Relaxed structures from a DFT study of Si on N's site at the coherent twin boundary through the cations on (111) in ZrN (Fm-3m)

They can include metastable forms and reference structures, such as a clean host or a free molecule. Learned potentials proposed many of the starting structures, and made any amorphous part.

A guest at one site (N125SiZr126), relaxed in r2SCAN:
252
Lattice="9.7285 0 0 -4.8643 8.4252 0 0 0 37.2119" pbc="T T T"
Zr 1.623 0.937 1.244
Zr 4.864 0.942 1.243
Zr 8.105 0.937 1.244
Zr 0 3.744 1.25
Zr 3.248 3.741 1.243
Zr 6.48 3.741 1.243
Zr -1.622 6.553 1.25
Zr 1.622 6.553 1.25
Zr 4.864 6.551 1.244
N -1.627 4.677 2.547
N 1.627 4.677 2.547
N 0 7.495 2.547
N 0 1.866 2.561
N 3.239 1.87 2.563
N 6.49 1.87 2.563
N 4.864 4.686 2.563
N -3.248 7.492 2.561
N 3.248 7.492 2.561
Zr 0 0 3.891
Zr -1.624 2.819 3.872
Zr 1.624 2.819 3.872
Zr 4.864 2.808 3.88
Zr -3.235 5.609 3.872
Zr 0 5.617 3.857
Zr 3.235 5.609 3.872
Zr -1.611 8.422 3.872
Zr 1.611 8.422 3.872
N 4.864 0.943 5.24
N 1.647 0.951 5.197
N 8.081 0.951 5.197
N 3.248 3.741 5.24
N 6.48 3.741 5.24
N 0 3.776 5.205
N -1.594 6.537 5.205
N 1.594 6.537 5.205
N 4.864 6.523 5.197
Zr 0 1.943 6.496
Zr -3.181 7.453 6.496
Zr 3.181 7.453 6.496
Zr 3.238 1.87 6.551
Zr 6.49 1.87 6.551
Zr -1.626 4.678 6.553
Zr 1.626 4.678 6.553
Zr 4.864 4.686 6.551
Zr 0 7.494 6.553
N 3.294 0.003 7.85
N 6.434 0.003 7.85
N 4.864 2.808 7.829
N 1.65 2.851 7.85
N 8.079 2.851 7.85
N 0 5.617 7.844
N 3.22 5.571 7.85
N 6.509 5.571 7.85
Si 0 0 8
Zr 4.864 0.946 9.258
Zr 1.783 1.03 9.316
Zr 7.945 1.03 9.316
Zr 3.251 3.74 9.258
Zr 6.477 3.74 9.258
Zr 0 3.755 9.255
Zr 4.864 6.366 9.316
Zr -1.613 6.548 9.255
Zr 1.613 6.548 9.255
N 0 0 10.744
N -1.612 2.844 10.685
N 1.612 2.844 10.685
N 4.864 2.808 10.681
N -3.208 5.607 10.685
N 0 5.617 10.652
N 3.208 5.607 10.685
N -1.596 8.4 10.685
N 1.596 8.4 10.685
Zr 0 1.869 11.954
Zr 3.249 1.876 11.966
Zr 6.48 1.876 11.966
Zr -1.618 4.683 11.953
Zr 1.618 4.683 11.953
Zr 4.864 4.674 11.966
Zr -3.246 7.491 11.954
Zr 0 7.485 11.953
Zr 3.246 7.491 11.954
N 1.622 0.937 13.265
N 4.864 0.936 13.269
N 8.106 0.937 13.265
N 0 3.738 13.267
N 3.243 3.745 13.269
N 6.486 3.745 13.269
N -1.627 6.556 13.267
N 1.627 6.556 13.267
N 4.864 6.552 13.265
Zr 0 0 14.61
Zr -1.621 2.811 14.615
Zr 1.621 2.811 14.615
Zr 4.864 2.808 14.619
Zr -3.24 5.616 14.615
Zr 0 5.617 14.618
Zr 3.24 5.616 14.615
Zr -1.619 8.423 14.615
Zr 1.619 8.423 14.615
N 0 1.871 15.932
N 3.241 1.871 15.928
N 6.487 1.871 15.928
N -1.622 4.68 15.935
N 1.622 4.68 15.935
N 4.864 4.682 15.928
N -3.244 7.49 15.932
N 0 7.49 15.935
N 3.244 7.49 15.932
Zr 1.624 0.937 17.242
Zr 4.864 0.938 17.242
Zr 8.105 0.937 17.242
Zr 0 3.744 17.241
Zr 3.244 3.744 17.242
Zr 6.484 3.744 17.242
Zr -1.622 6.553 17.241
Zr 1.622 6.553 17.241
Zr 4.864 6.55 17.242
N 0 0 18.566
N -1.62 2.809 18.568
N 1.62 2.809 18.568
N 4.864 2.808 18.57
N -3.241 5.618 18.568
N 0 5.617 18.565
N 3.241 5.618 18.568
N -1.622 8.423 18.568
N 1.622 8.423 18.568
Zr 0 1.871 19.894
Zr 3.243 1.872 19.893
Zr 6.486 1.872 19.893
Zr -1.622 4.681 19.893
Zr 1.622 4.681 19.893
Zr 4.864 4.681 19.893
Zr -3.244 7.489 19.894
Zr 0 7.489 19.893
Zr 3.244 7.489 19.894
N 1.622 0.937 21.202
N 4.864 0.938 21.203
N 8.106 0.937 21.202
N 0 3.745 21.202
N 3.244 3.744 21.203
N 6.484 3.744 21.203
N -1.621 6.553 21.202
N 1.621 6.553 21.202
N 4.864 6.552 21.202
Zr 0 0 22.519
Zr 3.243 -0.001 22.519
Zr 6.486 -0.001 22.519
Zr -1.621 2.809 22.519
Zr 1.621 2.809 22.519
Zr 4.864 2.808 22.521
Zr -3.242 5.617 22.519
Zr 0 5.617 22.52
Zr 3.242 5.617 22.519
N 0 1.871 23.87
N 3.242 1.872 23.867
N 6.487 1.872 23.867
N -1.621 4.681 23.868
N 1.621 4.681 23.868
N 4.864 4.682 23.867
N -3.244 7.49 23.87
N 0 7.489 23.868
N 3.244 7.49 23.87
Zr 1.622 0.937 25.175
Zr 4.864 0.937 25.173
Zr 8.106 0.937 25.175
Zr 0 3.745 25.173
Zr 3.244 3.744 25.173
Zr 6.485 3.744 25.173
Zr -1.621 6.553 25.173
Zr 1.621 6.553 25.173
Zr 4.864 6.552 25.175
N 0 0 26.451
N 3.243 0 26.451
N 6.486 0 26.451
N -1.621 2.809 26.451
N 1.621 2.809 26.451
N 4.864 2.808 26.452
N -3.243 5.617 26.451
N 0 5.617 26.451
N 3.243 5.617 26.451
Zr 0 1.872 27.849
Zr 3.243 1.872 27.85
Zr 6.486 1.872 27.85
Zr -1.622 4.681 27.85
Zr 1.622 4.681 27.85
Zr 4.864 4.681 27.85
Zr -3.243 7.489 27.849
Zr 0 7.489 27.85
Zr 3.243 7.489 27.849
N -1.621 2.809 29.249
N 1.621 2.809 29.249
N 4.864 2.808 29.247
N -3.242 5.617 29.249
N 0 5.617 29.245
N 3.242 5.617 29.249
N -1.621 8.424 29.249
N 1.621 8.424 29.249
N 0 0 29.251
Zr 1.624 0.938 30.522
Zr 4.864 0.937 30.525
Zr 8.105 0.938 30.522
Zr 0 3.747 30.526
Zr 3.244 3.744 30.525
Zr 6.485 3.744 30.525
Zr -1.619 6.552 30.526
Zr 1.619 6.552 30.526
Zr 4.864 6.55 30.522
N 0 1.867 31.828
N 3.241 1.871 31.832
N 6.487 1.871 31.832
N -1.622 4.681 31.83
N 1.622 4.681 31.83
N 4.864 4.683 31.832
N -3.248 7.492 31.828
N 0 7.489 31.83
N 3.248 7.492 31.828
Zr 0 0 33.184
Zr -1.62 2.811 33.179
Zr 1.62 2.811 33.179
Zr 4.864 2.808 33.177
Zr -3.24 5.617 33.179
Zr 0 5.617 33.18
Zr 3.24 5.617 33.179
Zr -1.62 8.423 33.179
Zr 1.62 8.423 33.179
N 1.624 0.937 34.494
N 4.864 0.939 34.497
N 8.105 0.937 34.494
N 0 3.745 34.5
N 3.246 3.743 34.497
N 6.483 3.743 34.497
N -1.621 6.553 34.5
N 1.621 6.553 34.5
N 4.864 6.55 34.494
Zr 0 1.868 35.805
Zr 3.242 1.872 35.808
Zr 6.487 1.872 35.808
Zr -1.623 4.68 35.803
Zr 1.623 4.68 35.803
Zr 4.864 4.682 35.808
Zr -3.246 7.491 35.805
Zr 0 7.491 35.803
Zr 3.246 7.491 35.805
N 0 0 37.139
N -1.619 2.81 37.131
N 1.619 2.81 37.131
N 4.864 2.808 37.124
N -3.24 5.618 37.131
N 0 5.617 37.128
N 3.24 5.618 37.131
N -1.621 8.422 37.131
N 1.621 8.422 37.131

A guest at one site (N125SiZr126), relaxed in r2SCAN:
252
Lattice="9.7285 0 0 -4.8643 8.4252 0 0 0 37.2119" pbc="T T T"
Zr 4.877 0.942 1.23
Zr 8.094 0.942 1.23
Zr 6.486 3.745 1.25
Zr -0.012 3.753 1.23
Zr 3.254 3.753 1.23
Zr -1.62 6.539 1.23
Zr 4.863 6.539 1.23
Zr 1.621 6.553 1.22
Zr 1.621 0.936 1.256
N -0.019 1.883 2.529
N 3.262 1.883 2.529
N 1.621 4.725 2.511
N -3.243 7.467 2.529
N 0.038 7.467 2.511
N 3.205 7.467 2.511
N 6.486 1.878 2.573
N -1.626 4.678 2.573
N 4.869 4.678 2.573
Zr 1.621 2.929 3.818
Zr -1.517 8.365 3.818
Zr 4.76 8.365 3.818
Zr -1.611 2.803 3.894
Zr 4.854 2.803 3.894
Zr -3.243 5.628 3.894
Zr 0.005 5.62 3.885
Zr 3.237 5.62 3.885
Zr 1.621 8.419 3.885
Si 1.621 0.936 5.228
N 4.909 0.944 5.261
N 8.062 0.944 5.261
N 6.486 3.745 5.259
N -0.03 3.779 5.261
N 3.273 3.779 5.261
N -1.606 6.51 5.261
N 4.849 6.51 5.261
N 1.621 6.553 5.26
Zr 6.486 1.866 6.585
Zr -1.616 4.684 6.585
Zr 1.621 4.674 6.566
Zr 4.859 4.684 6.585
Zr -0.005 7.492 6.566
Zr 3.248 7.492 6.566
Zr -0.08 1.918 6.682
Zr 3.323 1.918 6.682
Zr -3.243 7.397 6.682
N 1.621 2.84 7.904
N 4.912 2.836 7.905
N 8.059 2.836 7.905
N 0.005 5.619 7.864
N 3.238 5.619 7.864
N 6.486 5.562 7.905
N -1.594 8.409 7.904
N 1.621 8.42 7.864
N 4.837 8.409 7.904
Zr 1.621 0.936 9.279
Zr 4.87 0.928 9.287
Zr 8.101 0.928 9.287
Zr 6.486 3.745 9.293
Zr 0.004 3.754 9.287
Zr 3.239 3.754 9.287
Zr -1.612 6.551 9.287
Zr 1.621 6.553 9.27
Zr 4.855 6.551 9.287
N 0 0 10.686
N 3.242 0 10.686
N -1.618 2.806 10.69
N 1.621 2.808 10.686
N 4.86 2.806 10.69
N -3.243 5.621 10.69
N 0.002 5.618 10.678
N 3.241 5.618 10.678
N 1.621 8.423 10.678
Zr 0.002 1.871 11.963
Zr 3.241 1.871 11.963
Zr 6.486 1.872 11.963
Zr -1.621 4.681 11.963
Zr 1.621 4.683 11.958
Zr 4.864 4.681 11.963
Zr -3.243 7.491 11.963
Zr 0.002 7.488 11.958
Zr 3.241 7.488 11.958
N 1.621 0.936 13.268
N 4.863 0.935 13.266
N 8.109 0.935 13.266
N 0.002 3.744 13.266
N 3.241 3.744 13.266
N 6.486 3.745 13.264
N -1.621 6.555 13.266
N 1.621 6.553 13.267
N 4.864 6.555 13.266
Zr 0 0 14.615
Zr 3.243 0 14.615
Zr 6.486 0.001 14.612
Zr -1.623 2.809 14.614
Zr 1.621 2.809 14.615
Zr 4.866 2.809 14.614
Zr -3.243 5.615 14.614
Zr 0 5.616 14.612
Zr 3.243 5.616 14.612
N 0 1.872 15.93
N 3.243 1.872 15.93
N 6.486 1.871 15.931
N -1.62 4.681 15.931
N 1.621 4.681 15.93
N 4.863 4.681 15.931
N -3.243 7.489 15.93
N 0.001 7.489 15.93
N 3.242 7.489 15.93
Zr 1.621 0.936 17.24
Zr 4.863 0.937 17.239
Zr 8.108 0.937 17.239
Zr 0 3.743 17.239
Zr 3.243 3.743 17.239
Zr 6.486 3.745 17.238
Zr -1.622 6.553 17.239
Zr 1.621 6.553 17.238
Zr 4.865 6.553 17.239
N -0.001 0 18.565
N 3.243 0 18.565
N 6.486 0 18.564
N -1.622 2.809 18.565
N 1.621 2.809 18.565
N 4.865 2.809 18.565
N -3.243 5.616 18.565
N 0 5.617 18.564
N 3.243 5.617 18.564
Zr 0 1.872 19.889
Zr 3.243 1.872 19.889
Zr 6.486 1.872 19.889
Zr -1.621 4.681 19.889
Zr 1.621 4.681 19.89
Zr 4.864 4.681 19.889
Zr -3.243 7.489 19.889
Zr 0 7.489 19.89
Zr 3.243 7.489 19.89
N 1.621 0.936 21.197
N 4.864 0.936 21.197
N 8.107 0.936 21.197
N 0 3.744 21.197
N 3.243 3.744 21.197
N 6.486 3.745 21.197
N -1.622 6.553 21.197
N 1.621 6.553 21.199
N 4.864 6.553 21.197
Zr 0 0 22.515
Zr 3.243 0 22.515
Zr 6.486 0.001 22.515
Zr -1.622 2.808 22.515
Zr 1.621 2.808 22.515
Zr 4.864 2.808 22.515
Zr -3.243 5.617 22.515
Zr -0.001 5.616 22.515
Zr 3.244 5.616 22.515
N 0 1.872 23.863
N 3.243 1.872 23.863
N 6.486 1.872 23.863
N -1.621 4.681 23.863
N 1.621 4.681 23.862
N 4.864 4.681 23.863
N -3.243 7.489 23.863
N 0.001 7.489 23.862
N 3.242 7.489 23.862
Zr 1.621 0.936 25.167
Zr 4.864 0.936 25.167
Zr 8.107 0.936 25.167
Zr 0 3.744 25.167
Zr 3.243 3.744 25.167
Zr 6.486 3.745 25.165
Zr -1.622 6.553 25.167
Zr 1.621 6.553 25.166
Zr 4.864 6.553 25.167
N 0 0 26.444
N 3.243 0 26.444
N 6.486 -0.001 26.444
N -1.622 2.809 26.445
N 1.621 2.808 26.444
N 4.865 2.809 26.445
N -3.243 5.616 26.445
N 0.001 5.617 26.444
N 3.242 5.617 26.444
Zr 0 1.872 27.842
Zr 3.243 1.872 27.842
Zr 6.486 1.872 27.843
Zr -1.622 4.681 27.843
Zr 1.621 4.68 27.842
Zr 4.864 4.681 27.843
Zr -3.243 7.489 27.842
Zr 0 7.489 27.842
Zr 3.243 7.489 27.842
N 0.001 0 29.241
N 3.242 0 29.241
N -1.621 2.808 29.242
N 1.621 2.808 29.241
N 4.863 2.808 29.242
N -3.243 5.618 29.242
N 0.001 5.617 29.24
N 3.242 5.617 29.24
N 1.621 8.424 29.24
Zr 1.621 0.936 30.514
Zr 4.865 0.935 30.515
Zr 8.107 0.935 30.515
Zr 0.001 3.746 30.515
Zr 3.242 3.746 30.515
Zr 6.486 3.745 30.51
Zr -1.62 6.553 30.515
Zr 1.621 6.553 30.516
Zr 4.863 6.553 30.515
N 0 1.872 31.82
N 3.242 1.872 31.82
N 6.486 1.876 31.821
N -1.624 4.679 31.821
N 1.621 4.678 31.822
N 4.867 4.679 31.821
N -3.243 7.489 31.82
N -0.002 7.49 31.822
N 3.245 7.49 31.822
Zr 0.002 0.001 33.171
Zr 3.241 0.001 33.171
Zr -1.62 2.808 33.172
Zr 1.621 2.806 33.171
Zr 4.863 2.808 33.172
Zr -3.243 5.618 33.172
Zr 0.002 5.618 33.169
Zr 3.24 5.618 33.169
Zr 1.621 8.422 33.169
N 1.621 0.936 34.488
N 4.866 0.937 34.485
N 8.105 0.937 34.485
N -0.002 3.746 34.485
N 3.245 3.746 34.485
N 6.486 3.745 34.481
N -1.621 6.551 34.485
N 1.621 6.553 34.487
N 4.864 6.551 34.485
Zr 0.002 1.871 35.795
Zr 3.241 1.871 35.795
Zr 6.486 1.878 35.795
Zr -1.626 4.678 35.795
Zr 1.621 4.677 35.79
Zr 4.869 4.678 35.795
Zr -3.243 7.491 35.795
Zr -0.003 7.491 35.79
Zr 3.246 7.491 35.79
N 0.002 0.001 37.13
N 3.241 0.001 37.13
N 6.486 0.003 37.108
N -1.62 2.808 37.124
N 1.621 2.806 37.13
N 4.863 2.808 37.124
N -3.243 5.618 37.124
N -0.002 5.615 37.108
N 3.245 5.615 37.108

A guest at one site (N125SiZr126), relaxed in r2SCAN:
252
Lattice="9.7285 0 0 -4.8643 8.4252 0 0 0 37.2119" pbc="T T T"
Zr 1.527 0.882 1.18
Zr 4.958 0.882 1.18
Zr 3.243 3.853 1.18
Zr 8.107 0.934 1.251
Zr 0.009 3.739 1.265
Zr 6.476 3.739 1.265
Zr -1.621 6.564 1.265
Zr 1.623 6.554 1.251
Zr 4.862 6.554 1.251
N -0.048 1.87 2.583
Si 3.243 1.872 2.598
N 6.534 1.87 2.583
N -1.621 4.681 2.576
N 1.599 4.723 2.583
N 4.887 4.723 2.583
N -3.269 7.448 2.583
N 0.026 7.448 2.583
N 3.243 7.489 2.591
Zr 0.01 0.006 3.913
Zr 6.476 0.006 3.913
Zr -1.621 2.815 3.927
Zr -3.237 5.613 3.927
Zr -0.006 5.613 3.927
Zr 3.243 5.606 3.913
Zr 1.516 2.869 3.993
Zr 4.969 2.869 3.993
Zr -1.621 8.304 3.993
N 1.597 0.922 5.315
N 4.889 0.922 5.315
N 8.107 0.928 5.275
N -0.036 3.765 5.33
N 3.243 3.773 5.315
N 6.522 3.765 5.33
N -1.621 6.511 5.33
N 1.628 6.557 5.275
N 4.858 6.557 5.275
Zr -0.007 1.87 6.608
Zr 3.243 1.872 6.581
Zr 6.492 1.87 6.608
Zr -1.621 4.681 6.624
Zr 1.62 4.688 6.608
Zr 4.865 4.688 6.608
Zr -3.248 7.484 6.608
Zr 0.006 7.484 6.608
Zr 3.243 7.489 6.59
N 3.243 0.005 7.875
N 1.625 2.806 7.875
N 4.86 2.806 7.875
N 8.107 2.801 7.892
N 0.006 5.621 7.892
N 3.243 5.619 7.877
N 6.479 5.621 7.892
N 1.624 8.424 7.877
N 4.862 8.424 7.877
Zr 1.623 0.937 9.279
Zr 4.863 0.937 9.279
Zr 8.107 0.933 9.28
Zr 0.002 3.743 9.283
Zr 3.243 3.743 9.279
Zr 6.484 3.743 9.283
Zr -1.621 6.555 9.283
Zr 1.624 6.554 9.28
Zr 4.862 6.554 9.28
N 0 0 10.677
N 3.243 0 10.678
N 6.486 0 10.677
N -1.621 2.809 10.681
N 1.622 2.808 10.678
N 4.864 2.808 10.678
N -3.243 5.617 10.681
N 0 5.617 10.681
N 3.243 5.617 10.677
Zr 0 1.871 11.954
Zr 3.243 1.872 11.951
Zr 6.486 1.871 11.954
Zr -1.621 4.681 11.957
Zr 1.622 4.681 11.954
Zr 4.864 4.681 11.954
Zr -3.244 7.489 11.954
Zr 0.001 7.489 11.954
Zr 3.243 7.489 11.958
N 1.623 0.937 13.259
N 4.863 0.937 13.259
N 8.107 0.937 13.259
N 0.001 3.744 13.259
N 3.243 3.743 13.259
N 6.485 3.744 13.259
N -1.621 6.554 13.259
N 1.62 6.552 13.259
N 4.865 6.552 13.259
Zr 3.243 0 14.609
Zr 6.487 -0.001 14.607
Zr 9.728 -0.001 14.607
Zr -1.621 2.808 14.608
Zr 1.621 2.809 14.609
Zr 4.865 2.809 14.609
Zr -3.243 5.617 14.608
Zr 0 5.617 14.608
Zr 3.243 5.618 14.607
N 0 1.872 15.924
N 3.243 1.872 15.923
N 6.486 1.872 15.924
N -1.621 4.681 15.925
N 1.622 4.681 15.924
N 4.864 4.681 15.924
N -3.243 7.489 15.924
N 0 7.489 15.924
N 3.243 7.489 15.926
Zr 1.622 0.936 17.232
Zr 4.864 0.936 17.232
Zr 8.107 0.937 17.231
Zr 0 3.745 17.232
Zr 3.243 3.744 17.232
Zr 6.486 3.745 17.232
Zr -1.621 6.553 17.232
Zr 1.621 6.552 17.231
Zr 4.865 6.552 17.231
N -0.001 0 18.557
N 3.243 0 18.557
N 6.486 0 18.557
N -1.621 2.809 18.558
N 1.621 2.808 18.557
N 4.864 2.808 18.557
N -3.242 5.617 18.558
N 0 5.617 18.558
N 3.243 5.617 18.557
Zr 0.001 1.872 19.883
Zr 3.243 1.872 19.883
Zr 6.485 1.872 19.883
Zr -1.621 4.681 19.883
Zr 1.622 4.68 19.883
Zr 4.864 4.68 19.883
Zr -3.243 7.49 19.883
Zr 0 7.49 19.883
Zr 3.243 7.489 19.883
N 1.622 0.936 21.191
N 4.864 0.936 21.191
N 8.107 0.936 21.191
N 0 3.745 21.19
N 3.243 3.744 21.191
N 6.486 3.745 21.19
N -1.621 6.553 21.19
N 1.622 6.553 21.191
N 4.864 6.553 21.191
Zr 0 0 22.507
Zr 6.486 0 22.507
Zr -1.621 2.809 22.508
Zr 1.62 2.809 22.507
Zr 4.865 2.809 22.507
Zr -3.242 5.617 22.508
Zr 0 5.617 22.508
Zr 3.243 5.617 22.507
Zr -1.621 8.424 22.507
N 0 1.872 23.855
N 3.243 1.872 23.854
N 6.485 1.872 23.855
N -1.621 4.681 23.856
N 1.622 4.681 23.855
N 4.864 4.681 23.855
N -3.243 7.489 23.855
N 0 7.489 23.855
N 3.243 7.489 23.856
Zr 1.621 0.936 25.161
Zr 4.864 0.936 25.161
Zr 8.107 0.937 25.161
Zr 0 3.745 25.16
Zr 3.243 3.744 25.161
Zr 6.486 3.745 25.16
Zr -1.621 6.553 25.16
Zr 1.621 6.552 25.161
Zr 4.865 6.552 25.161
N 0 0 26.436
N 3.243 0 26.436
N 6.486 0 26.436
N -1.621 2.808 26.436
N 1.622 2.808 26.436
N 4.864 2.808 26.436
N -3.243 5.617 26.436
N 0 5.617 26.436
N 3.243 5.617 26.436
Zr 0 1.872 27.834
Zr 3.243 1.872 27.834
Zr 6.486 1.872 27.834
Zr -1.621 4.681 27.834
Zr 1.621 4.681 27.834
Zr 4.864 4.681 27.834
Zr -3.243 7.489 27.834
Zr 0 7.489 27.834
Zr 3.243 7.489 27.835
N 0.001 0 29.235
N 3.243 0 29.231
N 6.485 0 29.235
N -1.621 2.81 29.231
N 1.621 2.809 29.231
N 4.865 2.809 29.231
N -3.242 5.616 29.231
N -0.001 5.616 29.231
N 3.243 5.616 29.235
Zr 1.624 0.938 30.509
Zr 4.862 0.938 30.509
Zr 8.107 0.94 30.504
Zr 0 3.744 30.512
Zr 3.243 3.741 30.509
Zr 6.486 3.744 30.512
Zr -1.621 6.553 30.512
Zr 1.618 6.551 30.504
Zr 4.867 6.551 30.504
N -0.003 1.868 31.813
N 3.243 1.872 31.82
N 6.489 1.868 31.813
N -1.621 4.681 31.807
N 1.623 4.685 31.813
N 4.862 4.685 31.813
N -3.248 7.488 31.813
N 0.005 7.488 31.813
N 3.243 7.489 31.811
Zr 0.004 0.003 33.163
Zr 6.481 0.003 33.163
Zr -1.621 2.817 33.161
Zr 1.619 2.81 33.161
Zr 4.866 2.81 33.161
Zr -3.236 5.613 33.161
Zr -0.007 5.613 33.161
Zr 3.243 5.612 33.163
Zr -1.621 8.423 33.161
N 1.627 0.939 34.486
N 4.859 0.939 34.486
N 8.107 0.941 34.465
N 0.001 3.744 34.486
N 3.243 3.739 34.486
N 6.485 3.744 34.486
N -1.621 6.554 34.486
N 1.617 6.551 34.465
N 4.868 6.551 34.465
Zr -0.01 1.873 35.786
Zr 3.243 1.872 35.811
Zr 6.496 1.873 35.786
Zr -1.621 4.681 35.8
Zr 1.615 4.689 35.786
Zr 4.87 4.689 35.786
Zr -3.247 7.479 35.786
Zr 0.004 7.479 35.786
Zr 3.243 7.489 35.771
N -1.621 2.816 37.14
N 1.596 2.823 37.095
N 4.89 2.823 37.095
N -3.236 5.613 37.14
N -0.007 5.613 37.14
N 3.243 5.662 37.088
N -1.621 8.396 37.095
N 1.66 8.403 37.088
N 4.825 8.403 37.088
